Simulation summary

compound; system; theory; remark; result
amorphous TiO2 with 4.1×10¹⁴ OH/cm²; reaction MoOCl4 → MoOCl3* + Cl*, surface cell area 1.46 nm²; rev-vdW-DF2//r2SCAN+rVV10; "not checked against measurements; one patch of a glass that a learned potential made"; reaction energy to the adsorbed products, relative to the separated reactants -1.31 eV
the reaction SiI2CH2CHCH2* → SiICH2CHCH2* + I* on Si-terminated NiSi2(111); -; r2SCAN+rVV10//rev-vdW-DF2; not checked against measurements; Δ_rE for separately adsorbed species -0.38 eV
H2O* dissociation to OH* + H* on O/Ru(10-15) with 8.9 O atoms/nm²; supercell area of 1.35 nm²; r2SCAN+rVV10//rev-vdW-DF2; "not checked against measurements; the layer rearranges into a higher form than its reference, and a lower one may exist; the search may have missed a lower arrangement of the layer"; Δ_rE for separately adsorbed species 0.40 eV
reaction Ir(EtCp)(chd)* → Ir(EtCp)* + chd* on Ir(111); chd: 1,3-cyclohexadiene; r2SCAN+rVV10//rev-vdW-DF2; this method puts whole depositions too far uphill; Δ_rE for separately adsorbed species -3.34 eV
Si(100)-(2×1), with one Cl on each dimer atom; etch step (*Si)2(*SiCl)Si• + F2(g) → (*Si)2(*SiCl)SiF + F(g) (the dangling bond taking F from F2), 1.18 nm² cell; rev-vdW-DF2//r2SCAN+rVV10; "not checked against measurements; other bonds change too"; reaction energy ΔE = E(separated products) − E(separated reactants) -3.60 eV
*MoNF3 + *H → *MoNF2 + *HF over Mo/N-terminated β-phase Mo2N(001); -; optB88-vdW//rev-vdW-DF2; this method puts whole depositions too far uphill; Δ_rE for separately adsorbed species 1.93 eV
splitting of CH2NH2* into CH2* and NH2* on the RuAl(100) surface with aluminum as the outermost layer; -; optB88-vdW//rev-vdW-DF2; not checked against measurements; Δ_rE for separately adsorbed species -0.26 eV
Langmuir–Hinshelwood step MoO2Cl2* + BH2* → MoO2Cl* + BH2Cl* on Mo(110); -; rev-vdW-DF2; this method puts whole depositions too far uphill; Δ_rE for separately adsorbed species 0.54 eV
decomposition of adsorbed Ir(CH2CHCH2)(CO) to adsorbed Ir(CH2CHCH2) and adsorbed CO on Al/Ir-terminated IrAl(110); -; RPBE//rev-vdW-DF2; this method puts whole depositions too far uphill; Δ_rE for separately adsorbed species -0.13 eV
the reaction SiHF2* → SiHF* + F* on W(110); -; RPBE//rev-vdW-DF2; not checked against measurements; Δ_rE for separately adsorbed species -0.04 eV
bare TiSi2(001) in the C54 phase; "reaction Ru(tmm)(CO)3 → Ru(tmm)(CO)2* + CO* (Ru(tmm)(CO)3 = tricarbonyl(trimethylenemethane)ruthenium) at a full inhibitor layer of aniline (bound by aniline → C6H6N* + H*; 4.5 per nm²), less one molecule per cell,, surface cell area 1.57 nm²"; r2SCAN+rVV10; "not checked against measurements; a spectator ligand has slipped on or left its metal; other bonds change too; the inhibitors move aside, over an unknown barrier; the slab has a lower form"; reaction energy to the adsorbed products, relative to the separated reactants 0.34 eV
ScCl3* + AlI2* → AlClI2* + ScCl2* on Al3Sc(111) (Al/Sc termination); -; r2SCAN+rVV10//rev-vdW-DF2; this method puts whole depositions too far uphill; Δ_rE for separately adsorbed species 0.66 eV